Simulation summary

Within r2SCAN on HSE06 geometries, an In-vacancy complex (In_Si–V_Si) in diamond cubic Si [Fd3̄m] (charge -1, spin 1, about D3d symmetry, nucleus: In with 6 Si at 2.83 to 2.85 Å, part of the defect, 2.83 Å from the atom with the most spin) is found to have a net spin on the atom (in its Voronoi cell) of -0.020 electrons.